Computed values

compound & symmetry & method & calculated E_g [eV] \\
\hline
YPt3B & I4mm & DFT-r2SCAN & 0.0 \\